Formula; Space group; System; Method; Remark; Result
C18H16S2; P2_1/c, no. 14; under 3 GPa; r2SCAN+D3(BJ); -; lowest Γ-point phonon frequency excluding acoustic modes (imaginary reported as negative) 52.17 1/cm
V6Ti2Zr; C2/m, no. 12; -; DFT (PBEsol); -; lowest Γ-point phonon frequency excluding acoustic modes (imaginary reported as negative) 73.21 1/cm
Mo3HfC2N2; R-3m, no. 166; -; DFT (PBEsol); -; lowest Γ-point phonon frequency excluding acoustic modes (imaginary reported as negative) -53.17 1/cm
Al2Ag2Sr; P4/nmm, no. 129; -; HSEsol; -; lowest Γ-point phonon frequency excluding acoustic modes (imaginary reported as negative) 60.87 1/cm
Mg2Y6N; Fm-3m; -; PET-MAD-S 1.6 (machine-learned potential); -; lowest Γ-point phonon frequency excluding acoustic modes (imaginary reported as negative) 52.53 1/cm
B1 TlCl; -; under biaxial strain of +2% in the (110) plane; MS2; -; lowest Γ-point phonon frequency excluding acoustic modes (imaginary reported as negative) 57.76 1/cm
TiInTe2; P4/mmm, no. 123; -; SevenNet-0 (machine-learned potential); -; lowest Γ-point phonon frequency excluding acoustic modes (imaginary reported as negative) -32.40 1/cm
PtFe3Hf4; P4/mmm, no. 123; -; DFT (PBEsol); -; lowest Γ-point phonon frequency excluding acoustic modes (imaginary reported as negative) 41.97 1/cm
ZnNi2Sc3; P4/mmm, no. 123; -; PET-OMat-S (machine-learned potential); -; lowest Γ-point phonon frequency excluding acoustic modes (imaginary reported as negative) 88.85 1/cm
Sr3Pb2O7; I4/mmm; -; MACE-MPA-0 (machine-learned potential); -; lowest Γ-point phonon frequency excluding acoustic modes (imaginary reported as negative) -85.53 1/cm
PbSnZnTe3; I4mm; -; SevenNet-0 (machine-learned potential); -; lowest Γ-point phonon frequency excluding acoustic modes (imaginary reported as negative) -83.34 1/cm
Hg8SeTe7; Fmm2; -; MACE-MPA-0 (machine-learned potential); -; lowest Γ-point phonon frequency excluding acoustic modes (imaginary reported as negative) 23.12 1/cm
AlCu3Ag4; I4/mmm, no. 139; -; PET-OMAD-S (machine-learned potential); -; lowest Γ-point phonon frequency excluding acoustic modes (imaginary reported as negative) 89.30 1/cm
Ir5Fe2; Immm, no. 71; -; MACE-MPA-0 (machine-learned potential); not the ground state; lowest Γ-point phonon frequency excluding acoustic modes (imaginary reported as negative) 67.80 1/cm
Ta5Mo3; P4/mmm, no. 123; -; PET-OMat-S (machine-learned potential); -; lowest Γ-point phonon frequency excluding acoustic modes (imaginary reported as negative) 39.93 1/cm
MnCoIn; I4mm; -; PET-OMat-S (machine-learned potential); -; lowest Γ-point phonon frequency excluding acoustic modes (imaginary reported as negative) 145.6 1/cm
Ag2KPCl6; R3, no. 146; -; PET-MAD-S 1.6 (machine-learned potential); -; lowest Γ-point phonon frequency excluding acoustic modes (imaginary reported as negative) 33.54 1/cm
Pd8Co2Mn; C2/m, no. 12; -; MACE-MPA-0 (machine-learned potential); -; lowest Γ-point phonon frequency excluding acoustic modes (imaginary reported as negative) 83.96 1/cm
Ni2RuAlC; P4/mmm, no. 123; -; PET-OMat-S (machine-learned potential); -; lowest Γ-point phonon frequency excluding acoustic modes (imaginary reported as negative) 99.62 1/cm
alpha-ThSi2-type LaSi2; I4_1/amd, no. 141; -; DFT (PBEsol); -; lowest Γ-point phonon frequency excluding acoustic modes (imaginary reported as negative) 112.8 1/cm
NbScSr2O6; Fm-3m, no. 225; -; SevenNet-l3i5 (machine-learned potential); -; lowest Γ-point phonon frequency excluding acoustic modes (imaginary reported as negative) -146.4 1/cm
AlAg4Sc5; P4/mmm, no. 123; -; MACE-MPA-0 (machine-learned potential); -; lowest Γ-point phonon frequency excluding acoustic modes (imaginary reported as negative) 54.21 1/cm
tetragonal Lu2Ge2O7; -; -; r2SCAN meta-GGA; -; "lowest Γ-point phonon frequency excluding acoustic modes (imaginary reported as negative) 59.21 1/cm; average high-frequency dielectric constant 3.558; zero-frequency electronic refractive index (directional average) 1.886; signed birefringence (nε − nω) -0.010"
hexagonal La2O2S; -; under biaxial strain of +4.5% in the (0001) plane, other dimensions fixed; DFT-LDA; -; lowest Γ-point phonon frequency excluding acoustic modes (imaginary reported as negative) 96.42 1/cm